When Sn2CdCaO6 (R3, #146) is calculated with PBE, the volume is 13.6 Å^3/atom.